Computed values

When rhombohedral Be₁₅Cu₂Hf₂ (R3̄m) is calculated with r2SCAN, the ε1 at 633 nm is -4.2 and the optical dielectric constant (imaginary part, 633 nm) is 16.
We ran r2SCAN on orthorhombic Al₃FeY (Pnma) and found that its shortest Fe–Al distance is 2.41 Å and its shortest Y–Fe distance is 3.00 Å.